formula; space group; case; method; result
Sr7Tc9O27; P-31m; -; r2SCAN; net spin moment 0.00 μB per atom
MgBeS2; P3m1; -; r2SCAN+rVV10; cell volume per atom 15.9 Å3/atom
Ta₃Al₃Bi₄; I4̄3d; -; r2SCAN+rVV10; formation energy from the elements 0.77 eV per atom
Cr₃GeC; Cmcm; double counting: fixed, bands: r2scan, kelvin: 600; r2SCAN+DMFT at 600 K with a fixed double counting, paramagnetic; "DMFT spectral gap in the paramagnetic state 0.0 eV; maximum single-axis long-lived local moment of the paramagnetic phase from DMFT 1.00 μB; max. local √⟨m_z²⟩ (DMFT) 2.22 μB"
Co2Sn13; P-1; -; r2SCAN; net spin moment 0.00 μB per atom
Rb₂K₂TiSiF₁₂; P3̄m1; -; GW (G₀W₀@r2SCAN); computed energy gap 9.72 eV
InNbO₃; P1̄; -; r2SCAN; formation energy from the elements -2.33 eV per atom
Ta3Ru5; Pbam; -; r2SCAN; "modulus of rigidity 120 GPa; tensile modulus 315 GPa"
ThNI; Pmmn; -; vdW-DF-cx; formation energy from the elements -1.69 eV per atom
Sr₂ZnO₂(SeO₄); Pnma; -; r2SCAN; "mass density 4.03 g/cc; energy relative to competing phases 194 meV/atom; E_coh 4.31 eV per atom"
MgVSiO₄; Imma; -; HSE06; "maximum local magnetic moment 2.13 μB; spontaneous magnetization 0.00 T; ferromagnetic stabilization energy relative to the lowest competing magnetic order -249 meV per magnetic atom"
Lu₂CuO₄; I4/mmm; -; r2SCAN+U; cell volume per atom 11.7 Å3/atom